Simulation summary

Calculations on an ordered monolayer of the thiol C2H6S (R-SH → RS* + ½ H2, R = ethyl) on unmodified nickel (111) with rev-vdW-DF2 (remark: this kind of calculation missed its lab check) yield a molecular areal density of lowest energy per molecule (candidates 3.85, 4.81 and 5.5) of 3.85 molecules/nm².